formula & symmetry & system & theory & result \\
\hline
lithium magnesium telluride (Li$_{6}$MgTe$_{4}$) & #137 & (201)-oriented surface & DFT-r2SCAN & surface formation energy 0.28 J/m2 \\
zinc scandium nitride (Zn$_{6}$Sc$_{5}$N$_{9}$) & #166 & - & DFT-r2SCAN & volumetric mass density 5.38 g/cm³; energy above the lowest-energy combination of other phases 23 meV per atom; E$_{coh}$ per atom 4.68 eV/atom \\